La4ZrTi3Si4 (I-42m)
functional: TPSS
remark: doubtful: it includes the strain energy of another functional's geometry
formation energy: -0.58 eV per atom

Sc-Cu-Ag compound Sc4Cu3Ag3 (Amm2)
functional: SG4
formation energy: -0.22 eV per atom

Ca-Au compound Ca5Au2 (C2/c)
functional: DFT-HSE06
remark: doubtful: it includes the strain energy of another functional's geometry
formation energy: -0.51 eV per atom

Cl2CoS2 (C2/m)
functional: MACE-MPA-0 (machine-learned potential)
formation energy: -0.45 eV per atom

niobium tungsten telluride Nb3WTe8, two-dimensional crystal
functional: PET-MAD-S 1.6 (machine-learned potential)
formation energy: -0.41 eV per atom

titanium nickel germanide TiNiGe2 (P4/nmm)
functional: DFT-HSE06
remark: doubtful: it includes the strain energy of another functional's geometry
formation energy: -0.45 eV per atom

Cd4SnS5 (I4/mmm)
functional: DFT-r2SCAN
formation energy: -0.67 eV per atom

Hf6VCN6 (I4/mmm)
functional: PET-OMAD-S (machine-learned potential)
formation energy: -1.70 eV per atom

titanium chromium manganese oxide TiCr2MnO8 (Cm)
functional: DFT-HSE06
formation energy: -2.07 eV per atom

Ca3ZnAl3Ge2 (P-62m)
functional: optB88-vdW
formation energy: -0.52 eV per atom

Sc-Co-Pd-Zn compound Sc4CoPd2Zn (R-3m)
functional: DFT-HSE06
remark: doubtful: it includes the strain energy of another functional's geometry
formation energy: -0.63 eV per atom

V-W compound VW2 (I4/mmm)
functional: DFT (LDA)
formation energy: -0.10 eV per atom

Al5As2N3 (C2)
functional: SCAN
remark: doubtful: it includes the strain energy of another functional's geometry
formation energy: -0.94 eV per atom

Ti3MoCo2 (Cmmm)
functional: DFT-r2SCAN
formation energy: -0.30 eV per atom

ordered W0.6Mo0.4 (Fmmm)
functional: r²SCAN+rVV10
remark: doubtful: it includes the strain energy of another functional's geometry
formation energy: 0.01 eV per atom

Mg2Au3AgHg3 (Cm)
functional: MACE-MPA-0 (machine-learned potential)
formation energy: -0.19 eV per atom

barium zinc oxide BaZnO2 (P3121)
functional: DFT-HSE06
formation energy: -2.11 eV per atom

ScAuZnAl (F-43m)
functional: r²SCAN+D3(BJ)-ATM+SOC
formation energy: -0.60 eV per atom

zirconium titanium tin selenide ZrTi2SnSe8 (C2/m)
functional: DFT-r2SCAN
remark: doubtful: it includes the strain energy of another functional's geometry
formation energy: -1.09 eV per atom

Ga6Ge5La3Si (R3)
functional: DFT-PBEsol
formation energy: -0.45 eV per atom

lanthanum bismuth indium oxide LaBi3In4O12 (Pm)
functional: DFT-HSE06
formation energy: -1.69 eV per atom

Sr-Cu-Zn compound Sr2Cu2Zn (Immm)
functional: DFT-PBEsol
formation energy: -0.08 eV per atom

ZnSnGeO5 (C2/c)
functional: DFT-r2SCAN
formation energy: -1.79 eV per atom

CoPd2Al3 (P4/mmm)
functional: DFT-r2SCAN
remark: doubtful: it includes the strain energy of another functional's geometry
formation energy: -0.77 eV per atom